NbAl3 in I4/mmm, D022 structure, in tension along [111], other stresses relaxed / DFT (r2SCAN) (remark: past the first instability in r2SCAN) / shortest interatomic distance d(Nb–Al) at the highest stress for pairs that were neighbours before straining: 2.67 Å / d$_{max}$(Nb–Al) at peak stress over pairs that are neighbors at zero strain: 3.34 Å / min. Al-Al distance at max. stress (neighbors defined at zero strain): 2.6 Å / longest Al–Al bond length at peak stress (bonds as defined in the unstrained crystal): 3.31 Å